Calculated properties

We ran r2SCAN+rVV10 on hexagonal BN(0001) on top of InGaSb2(100) [zincblende (110)] and found that its work of separation (WoS) is 0.23 J/m², its minimum interfacial distance is 3.68 angstrom and its interface dipole barrier is -0.18 eV.
When monolayer ZrSe3 on graphite is calculated with r2SCAN+rVV10 with HSE06 band edges (remark: this method failed a lab check: a barrier's change between two contacts, against spectra), the n-type barrier height is 0.381 eV and the p-type barrier height is 0.843 eV.
When TiAl3 on β-Ga2O3(001) is calculated with r2SCAN with HSE06 band edges (remark: this method failed its lab check), the n-type barrier height is -0.03 eV and the p-type barrier height is 4.22 eV.
When Fm-3m NiSi2(110) on I41/a BaWO4(001) is calculated with r2SCAN+rVV10 with HSE06 band edges (remark: this method failed a lab check: a barrier's change between two metals on one substrate), the n-type barrier height is 1.68 eV and the p-type barrier height is 4.53 eV.
We ran r2SCAN+rVV10 on YOF(01-12) on top of SrZnF4(112) and found that its work of separation (WoS) is 1.58 J/m², its minimum interfacial distance is 1.92 angstrom and its interface dipole barrier is 0.32 eV.
When a Ga0.6875In0.3125P/Ga0.4375Al0.5625As heterostructure, strained to GaAs (001) is calculated with HSE06 + SOC, the conduction-band offset (Ga0.4375Al0.5625As minus Ga0.6875In0.3125P) is 0.092 eV, the valence-band offset (Ga0.6875In0.3125P minus Ga0.4375Al0.5625As) is -0.096 eV, the calculated energy gap of Ga0.6875In0.3125P is 1.960 eV and the calculated energy gap of Ga0.4375Al0.5625As is 1.956 eV.
When Pm-3m HoRh(100) on Cmc21 Bi2SiO5(100) is calculated with r2SCAN+rVV10, the minimum interfacial distance is 2.11 angstrom and the interface dipole barrier is -0.74 eV.
We ran r2SCAN+rVV10 with HSE06 band edges on the monolayer InSe/NbS2 interface (remark: this method failed a lab check: a barrier's change between two contacts, against spectra) and found that its n-type barrier height is 1.814 eV and its p-type barrier height is 0.598 eV.
When P63/mmc MoSe2(0001) on P-3m1 Ba5Ta4O15(0001) is calculated with r2SCAN+rVV10, the work of separation (WoS) is 0.38 J/m², the minimum interfacial distance is 3.46 angstrom and the interface dipole barrier is 0.41 eV.
We ran r2SCAN+rVV10 with HSE06 band edges on Cu(111)/La2SiO5(100) (X1 oxyorthosilicate type) and found that its n-type barrier height is 2.79 eV.
When CoSn2 on α-Ga2O3(0001) is calculated with r2SCAN with HSE06 band edges (remark: this method failed its lab check), the n-type barrier height is 1.29 eV and the p-type barrier height is 3.34 eV.
When an In0.1875Al0.8125As0.625Sb0.375/Ga0.5In0.5As heterostructure, strained to InP (001) is calculated with HSE06 + SOC, the conduction-band offset (Ga0.5In0.5As minus In0.1875Al0.8125As0.625Sb0.375) is -0.941 eV, the valence-band offset (In0.1875Al0.8125As0.625Sb0.375 minus Ga0.5In0.5As) is 0.007 eV, the calculated energy gap of In0.1875Al0.8125As0.625Sb0.375 is 1.586 eV and the calculated energy gap of Ga0.5In0.5As is 0.652 eV.